DFT results

With HSE06, we obtain for Ca on Ga's site next to F on N's site in wurtzite GaN in P63mc (charge 0, spin 1/2, about C1 symmetry, nucleus: N with 4 Ga at 1.93 to 1.95 Å, 4.84 Å from the atom with the most spin) (remark: this charge is never the stable one) an isotropic ¹⁴N hfcc of 4.66 MHz, an axial part b of the ¹⁴N hyperfine interaction (A∥ = a$_{iso}$ + 2b) of 0.47 MHz, a ¹⁴N NQCC of -0.18 MHz, a η$_Q$ of 0.25, a spin density integrated over the atom's Voronoi cell of 0.010 electrons and a s contribution to the site's PAW-sphere spin magnetisation of 0.002 electrons.
With r2SCAN ΔSCF, we obtain for a Zn atom (with a share of the trapped electrons; neighbours O at 1.96, 2.07 and 2.16 Å; nearest metal Ga at 2.42 Å; 1.78 Å from the defect) at an O vacancy with one H 2.2 Å away (charge -1; as H on metal; the missing O was bonded to 1 In, 1 Ga and 2 Zn; the metals nearest to the vacant site are Ga at 1.7 Å, Zn at 1.8 Å, Zn at 2.3 Å, In at 2.4 Å and Zn at 2.9 Å) in melt-quenched amorphous InGaZnO$_4$ (quench rate 3 K/ps) (remark: not checked against measurements; a learned potential made the glass; metals trap two of the electrons, and in HSE06 such forms are almost never as stable as charge +1; without the cell's charged background, about 0.2 eV higher per unit of positive charge) an E$_B$(Zn 2p) − ⟨E$_B$(Zn 2p, defect-free film)⟩ of 0.00 eV.
With r2SCAN on HSE06 geometries, we obtain for the vacancy-strontium pair (V$_{\mathrm{O}}$–Sr$_{\mathrm{Hf}}$) in polar orthorhombic HfO$_2$ in Pca2$_1$, #29 (charge +1, spin 1/2, on the O site with 3 Hf at a mean 2.10 Å, about C1 symmetry, nucleus: Hf with 7 O at 2.05 to 2.26 Å, 2.08 Å from the atom with the most spin) (remark: this charge is never the stable one; the electron may be partly the host's own) a spin density integrated over the atom's Voronoi cell of -0.012 electrons.
With HSE06, we obtain for an As vacancy near the interface of Al2O3 on In-terminated InAs(001) (8.2 Å into the InAs from interface 2, the lower cation-terminated (001) face of InAs against Al2O3, at a site bonded to 4 In) (remark: one site in one model) a total spin magnetic moment (q = +2) of 1 μB, a d(In–In), shortest across the vacancy in the +2 charge state of 4.45 Å and a largest Hirshfeld-projected spin on any one atom, an In atom, charge state +2 of 0.35 μB.
Calculations on Si$_2$Cl$_6$ on Si-terminated tetragonal MoSi$_2$(112) with 3.2 PF$_3$ nm⁻² preadsorbed (surface cell area 1.24 nm²) with r2SCAN+rVV10//rev-vdW-DF2 (remark: the same calculation in rev-vdW-DF2 missed its lab check on clean surfaces; an adsorbed state may be short-lived) yield an E$_{ads}$ (negative if bound) of -0.69 eV and an E$_{ads}$ − E$_{ads}$(clean surface), positive if weaker of -0.09 eV.
Calculations on one Y atom on free-standing monolayer 1H-MoTe2 with one Mo vacancy (where it lands, in a periodic sheet of 62 atoms) with r2SCAN+rVV10 yield a HOMO level, with the atom-side vacuum level as zero of -4.14 eV and an ε$_{LUMO}$ relative to E$_{vac}$ on the atom's side of -3.68 eV.
With ωB97M-V//ωB97X-D3(BJ), we obtain for gaseous SbMe2(NEtMe) (name: (ethylmethylamido)dimethylantimony) (remark: not checked against measurements) a first vertical ionization energy of 7.74 eV and an adiabatic ionisation energy of 7.17 eV.
With HSE06+D3(BJ)//r2SCAN+rVV10, we obtain for Mo_4 on clean hexagonal La$_2$O$_3$(0001) (most stable structure located, not reacted with the substrate) (remark: the same calculation in r2SCAN+rVV10 missed its lab check; a much lower form may have been missed; the flat form isn't level) an E$_b$/n relative to isolated adatoms (positive = attractive) of 2.05 eV, a cluster binding energy per atom with respect to atoms in vacuum (> 0 if bound) of 3.14 eV and an energy cost of dividing into two surface-bound clusters with 2 and 2 atoms of 2.82 eV.
With HSE06, we obtain for palladium ad-atom on a free-standing GaS sheet one layer thick (remark: such values missed their lab check) a charge-state transition level (+/0) referenced to the VBM of 0.65 eV, a charge-state transition level (+/0) under the CBM of 2.59 eV and a (+1/0) charge transition level relative to the vacuum level of -6.13 eV.
With r2SCAN+rVV10, we obtain for Hf$_{0.5}$Zr$_{0.5}$O$_2$ + 3.12 at.% Zn (cation basis), orthorhombic Pbca, antipolar, with 1.56% of O sites empty to balance the dopant charge (lattice-matched to the polar phase's (001) plane under +2% biaxial strain, own minimum-energy orientation, cation disorder from a single Zr$_{16}$Hf$_{15}$ZnO$_{63}$ SQS) (remark: not checked against measurements) a shortest axis of the pseudocubic unit cell of 4.937 Å, an intermediate axis length of the pseudocubic unit cell of 5.139 Å and a longest edge of the pseudocubic cell of 5.348 Å.
Calculations on the 8-formula-unit BaTiO$_3$ perovskite supercell with 6 Pb substituted for Ba (one quasirandom arrangement, vanishing stress tensor, sp. gr. P4mm) with PBEsol (remark: not checked against measurements) yield a lowest optical phonon frequency ω(Γ) for the 40-atom cell with no LO-TO correction of 53 cm^-1 and an ω$_{max}$(Γ) (optical modes, 40-atom cell, no LO-TO splitting) of 804 cm^-1.
Calculations on a Zn atom (bonded to 4 O; 3.70 Å from the defect) at an O vacancy (charge 0; the missing O was bonded to 1 In and 3 Zn; nearest metals Zn at 1.8 Å, Zn at 1.9 Å, In at 2.2 Å, Zn at 2.8 Å and Zn at 3.4 Å) in non-crystalline In-Zn oxide of metal composition In:Zn = 1:3 with r2SCAN (remark: such values missed their lab check; a learned potential made the glass) yield a C_Q(⁶⁷Zn) of 22.4 MHz and an asymmetry parameter η of the electric field gradient tensor of 0.41.
Calculations on bond cleavage in HCOOH* to yield HCOO* and H* on Mo(110) with an acetylacetonate adlayer of 2.3 ligands nm⁻² (1.75 nm² cell, acac: acetylacetonate) with optB88-vdW//rev-vdW-DF2 (remark: not checked against measurements; the layer has a lower arrangement that the search missed) yield a ΔE of reaction with adsorbates at infinite separation of -0.89 eV.
With r2SCAN, we obtain for Cl substituting Co at the Σ3 (112)[1-10] symmetric tilt GB in Fm3̄m fluorite CoSi$_2$ (areal solute density 1/1.04 nm⁻²) (remark: not checked against measurements) an energy change on moving the solute from a substitutional site in bulk CoSi$_2$ to the most stable segregation site of -0.38 eV.
With r2SCAN ΔSCF on r2SCAN+rVV10 geometries, we obtain for a Sb atom (in C8H23OSb2Si2; bonded to O and Sb, and to O of the surface) of the adsorbed product of the step O-Sb(OEt)2* + Sb(SiMe3)3 → O-Sb(OEt)(Sb(SiMe3)2)* + SiMe3(OEt) (earlier: Sb(OEt)3 binds at O-H and loses OEt as EtOH) on SiO$_2$(101) (α-cristobalite, single SiOH: 4.9 nm⁻²) (surface concentration Γ = 0.61 nm⁻²) (remark: its lab check passed, but had no case like this; its calibration, in a metal, may not carry over; the product may have lower forms; less sure, as electrons probably drifted into a level that the hole pulls down) a binding energy E$_b$ of the antimony 3d5/2 level with respect to the vacuum level of the surface without adsorbates (calibrated to one measured line) of 535.48 eV.
With LDA on r2SCAN+rVV10 geometries, we obtain for a nonpolar o-phase (Pbcn) ZrO$_2$ (010) film with 6 layers of metal ions and vacuum on both sides (1 adsorbed H$_2$O per face per 26 Å² surface unit cell, indices based on a 5.0 × 5.6 × 5.2 Å unit cell) (remark: the same calculation in r2SCAN+rVV10 missed its lab check; the Pbcn crystal isn't quite a minimum; it may have no barrier to the lower form; only metastable) a surface formation energy (mean of both faces, relative to the crystal and free H2O at 0 K) of 0.57 J/m^2.